First-principles data

crystal	system	theory	remark	thermodynamic charge-state transition energy (+4/+2) measured from the valence band top of amorphous In2O3 [eV]	thermodynamic charge-state transition energy (+2/0) measured from the valence band top of amorphous In2O3 [eV]
V_O with NH added, near the amorphous HfO2/amorphous In2O3 interface	5.4 Å into the amorphous HfO2 from interface 1	HISS	one site in one model; the passivant doesn't stay bonded at the defect; a nearby site is lower; a lower state of another sort isn't counted; includes a wider rearrangement of the stack; the same calculation in HSE06 missed its lab check	1.86	2.01